Computed values

Task: estimate the r2SCAN+rVV10 result for In$_{6}$ICl$_{5}$ in C2/m.
Answer: In 5s PDOS per atom integrated over occupied states 1.8, VBM-referenced center of mass of the occupied In 5s partial DOS -3.30 eV, In 5p PDOS per atom integrated over occupied states 0.9, I 5p PDOS per atom integrated over occupied states 5.2, VBM-referenced center of mass of the occupied I 5p partial DOS -2.94 eV and Cl 3p PDOS per atom integrated over occupied states 5.4

Q: What does r2SCAN+rVV10 give for Cs$_{2}$KTl$_{3}$Cl$_{6}$ in C2/m?
A: The Cs 5p PDOS per atom integrated over occupied states is 5.9, the VBM-referenced center of mass of the occupied Cs 5p partial DOS is -6.70 eV, the K 3p PDOS per atom integrated over occupied states is 6.0, the VBM-referenced center of mass of the occupied K 3p partial DOS is -12.01 eV, the Tl 6s PDOS per atom integrated over occupied states is 1.9 and the VBM-referenced center of mass of the occupied Tl 6s partial DOS is -3.20 eV.

Task: estimate the r2SCAN result for Ta$_{5}$RhPt$_{4}$ in P4/mmm.
Answer: Ta 5d PDOS per atom integrated over occupied states 4.0, normalized first moment of the occupied Ta 5d projected density of states about E$_{F}$ -2.74 eV, Rh 4d PDOS per atom integrated over occupied states 8.2, normalized first moment of the occupied Rh 4d projected density of states about E$_{F}$ -3.19 eV, Pt 5d PDOS per atom integrated over occupied states 8.8 and normalized first moment of the occupied Pt 5d projected density of states about E$_{F}$ -4.42 eV

Q: What does r2SCAN give for Zr$_{2}$Rh$_{3}$Cu in P-3m1?
A: The Zr 4d PDOS per atom integrated over occupied states is 2.9, the normalized first moment of the occupied Zr 4d projected density of states about E$_{F}$ is -3.37 eV, the Rh 4d PDOS per atom integrated over occupied states is 8.4, the normalized first moment of the occupied Rh 4d projected density of states about E$_{F}$ is -3.18 eV, the Cu 3d PDOS per atom integrated over occupied states is 9.7 and the normalized first moment of the occupied Cu 3d projected density of states about E$_{F}$ is -2.79 eV.

Q: What does r2SCAN give for DyAgSi in P-62m?
A: The Dy 5d PDOS per atom integrated over occupied states is 2.2, the normalized first moment of the occupied Dy 5d projected density of states about E$_{F}$ is -2.62 eV, the Ag 4d PDOS per atom integrated over occupied states is 9.7, the normalized first moment of the occupied Ag 4d projected density of states about E$_{F}$ is -5.35 eV, the Si 3p PDOS per atom integrated over occupied states is 3.3 and the normalized first moment of the occupied Si 3p projected density of states about E$_{F}$ is -2.53 eV.

Q: What does r2SCAN+rVV10 give for Pb7SeBr12 in R-3?
A: The Pb 6s PDOS per atom integrated over occupied states is 2.0, the VBM-referenced center of mass of the occupied Pb 6s partial DOS is -6.73 eV, the Pb 6p PDOS per atom integrated over occupied states is 1.4, the Se 4p PDOS per atom integrated over occupied states is 4.7, the VBM-referenced center of mass of the occupied Se 4p partial DOS is -1.54 eV and the Br 4p PDOS per atom integrated over occupied states is 5.4.

Task: estimate the r2SCAN result for Ba$_{6}$MgAg$_{5}$ in Cmmm.
Answer: Ba 5p PDOS per atom integrated over occupied states 6.0, normalized first moment of the occupied Ba 5p projected density of states about E$_{F}$ -14.35 eV, Ag 4d PDOS per atom integrated over occupied states 9.9 and normalized first moment of the occupied Ag 4d projected density of states about E$_{F}$ -4.78 eV

Q: What does r2SCAN give for lanthanum yttrium oxide (LaYO$_{3}$) in P2$_{1}$/m?
A: The O 2p PDOS per atom integrated over occupied states is 4.8 and the VBM-referenced center of mass of the occupied O 2p partial DOS is -1.33 eV.

Task: estimate the r2SCAN result for BaCu6As2 in P4/mmm.
Answer: Ba 5p PDOS per atom integrated over occupied states 6.0, normalized first moment of the occupied Ba 5p projected density of states about E$_{F}$ -13.83 eV, Cu 3d PDOS per atom integrated over occupied states 9.8, normalized first moment of the occupied Cu 3d projected density of states about E$_{F}$ -2.95 eV, As 4s PDOS per atom integrated over occupied states 1.8 and normalized first moment of the occupied As 4s projected density of states about E$_{F}$ -11.16 eV

Task: estimate the r2SCAN+U result for Sr2HoCu2GaO7 in Ima2.
Answer: Ho 5d PDOS per atom integrated over occupied states 1.2, VBM-referenced center of mass of the occupied Ho 5d partial DOS -3.49 eV, Cu 3d PDOS per atom integrated over occupied states 9.2, VBM-referenced center of mass of the occupied Cu 3d partial DOS -3.77 eV, Ga 4s PDOS per atom integrated over occupied states 0.5 and VBM-referenced center of mass of the occupied Ga 4s partial DOS -5.63 eV

Task: estimate the r2SCAN+rVV10 result for Ba$_{12}$In$_{3}$O$_{4}$ in Im-3.
Answer: Ba 5p PDOS per atom integrated over occupied states 5.9, normalized first moment of the occupied Ba 5p projected density of states about E$_{F}$ -14.16 eV, In 5s PDOS per atom integrated over occupied states 1.6, normalized first moment of the occupied In 5s projected density of states about E$_{F}$ -4.69 eV, In 5p PDOS per atom integrated over occupied states 3.5 and normalized first moment of the occupied In 5p projected density of states about E$_{F}$ -0.59 eV

Task: estimate the r2SCAN result for AlZr4N2S in P-6m2.
Answer: S 3p PDOS per atom integrated over occupied states 4.5 and normalized first moment of the occupied S 3p projected density of states about E$_{F}$ -5.63 eV

Task: estimate the r2SCAN result for ScTiGe in I4/mmm.
Answer: Sc 3d PDOS per atom integrated over occupied states 1.8, normalized first moment of the occupied Sc 3d projected density of states about E$_{F}$ -1.63 eV, Ti 3d PDOS per atom integrated over occupied states 2.9, normalized first moment of the occupied Ti 3d projected density of states about E$_{F}$ -1.59 eV, Ge 4s PDOS per atom integrated over occupied states 1.4 and normalized first moment of the occupied Ge 4s projected density of states about E$_{F}$ -8.81 eV

Q: What does r2SCAN give for InZr$_{4}$N$_{3}$ in P6$_{3}$/mmc?
A: The In 5s PDOS per atom integrated over occupied states is 1.1, the normalized first moment of the occupied In 5s projected density of states about E$_{F}$ is -5.68 eV, the In 5p PDOS per atom integrated over occupied states is 2.2, the normalized first moment of the occupied In 5p projected density of states about E$_{F}$ is -2.79 eV, the Zr 4d PDOS per atom integrated over occupied states is 2.6 and the normalized first moment of the occupied Zr 4d projected density of states about E$_{F}$ is -3.45 eV.

Task: estimate the r2SCAN result for ordered K$_{1.5}$Na$_{0.5}$ThO$_{3}$ in C2/c.
Answer: K 3p PDOS per atom integrated over occupied states 6.0, VBM-referenced center of mass of the occupied K 3p partial DOS -12.27 eV, Th 6d PDOS per atom integrated over occupied states 1.5, VBM-referenced center of mass of the occupied Th 6d partial DOS -1.84 eV, Th 5f PDOS per atom integrated over occupied states 0.7 and VBM-referenced center of mass of the occupied Th 5f partial DOS -0.80 eV

Task: estimate the r2SCAN result for SrMgCuGa$_{2}$ in Imm2.
Answer: Cu 3d PDOS per atom integrated over occupied states 9.8, normalized first moment of the occupied Cu 3d projected density of states about E$_{F}$ -3.07 eV, Ga 4s PDOS per atom integrated over occupied states 1.4, normalized first moment of the occupied Ga 4s projected density of states about E$_{F}$ -6.07 eV, Ga 4p PDOS per atom integrated over occupied states 2.8 and normalized first moment of the occupied Ga 4p projected density of states about E$_{F}$ -2.22 eV